K$_3$VO$_4$·7H$_2$O [No. 4] / DFT-r2SCAN / electrons per atom (filled shells, H 1s) 0.4 / band centre from the valence band top (filled shells, H 1s) -6.38 eV
ZnCrP2O7 [P-1] / r²SCAN+U / mean Bader charge (Zn) 1.48 e / mean Bader charge (Cr) 1.55 e / mean Bader charge (P) 3.89 e / mean Bader charge (O) -1.54 e
Na$_2$Ti$_3$O$_7$ (sodium trititanate) [No. 11] / DFT-r2SCAN / electron mass (along b) 1.3 m_e / electron mass (along c) 35 m_e
Na$_2$RhTeO$_6$ [No. 146] / DFT-r2SCAN / nearest neighbours (Te–O) 1.94 Å / nearest neighbours (Rh–O) 2.00 Å / nearest neighbours (Na–O) 2.27 Å
Sr$_3$Ni$_2$Ga$_3$ [No. 12] / DFT-r2SCAN / unscreened plasma energy of free electrons 3.93 eV / least unscreened plasma energy over polarisations 2.84 eV / lowest plasmon 11.32 eV / plasmonic quality −ε1/ε2 at 633 nm 0.43 / sunlight absorbed by an opaque piece 38 % / daylight through a 10 nm film 38 %
La$_2$Rh$_3$Cu [No. 166] / DFT-r2SCAN / shear modulus 33.2 GPa / Young's modulus 91.8 GPa / Poisson ratio 0.38 / density 9.80 g/cm³ / hydrostatic bulk modulus 128 GPa / universal anisotropy index 0.97
YMg6Hf [Cmmm] / DFT-r2SCAN / resistivity times mean free path along worst axis 25.1 ×10⁻¹⁶ Ω m²
MgPtZn [P-62m] / DFT-r2SCAN / unscreened plasma energy of free electrons 6.25 eV / least unscreened plasma energy over polarisations 5.94 eV / lowest plasmon 7.64 eV / plasmonic quality −ε1/ε2 at 633 nm 1.2 / sunlight absorbed by an opaque piece 26 % / daylight through a 10 nm film 30 %
SrSO3 [Pnma] / r²SCAN shifted to the HSE06 gap / refractive index at 589 nm (along a) 1.73 / refractive index at 589 nm (along b) 1.79 / refractive index at 589 nm (along c) 1.77
CaLuCuSe2S [Cmcm] / DFT-r2SCAN / electron mass (along a) 0.34 m_e / electron mass (along b) 0.86 m_e / electron mass (along c) 0.99 m_e
Ca$_2$SF$_2$ [No. 164] / r²SCAN+SOC / r2SCAN gap with the coupling 4.01 eV
LaAg$_3$ [No. 194] / DFT-r2SCAN / width of hyperbolic range 0.00 eV / mean interband ε2 from 800 to 2500 nm 39
Ti$_2$IrAu$_2$ [No. 65] / DFT-r2SCAN / largest spin moment within a sphere 0.51 μB
Ca5Al4 [C2/m] / DFT-r2SCAN / colour CIELAB (L*) 82 / colour CIELAB (a*) -5 / colour CIELAB (b*) 10 / colour CIELAB (C*) 11
Rb$_3$Mn$_2$H$_9$ [No. 167] / r²SCAN shifted to the HSE06 gap / theoretical onset above band gap 0.00 eV / onset of direct absorption at 10 per μm 2.61 eV / direct absorption at 589 nm 0.00 per μm / efficiency of an ideal solar cell 0.5 μm thick by direct absorption 11.8 %
ordered CuI$_{0.5}$Br$_{1.5}$ [No. 6] / r²SCAN+rVV10 / energy above hull 9 meV/atom / cohesive energy 2.71 eV/atom / density 5.12 g/cm³ / formation energy with spin-orbit coupling -0.346 eV/atom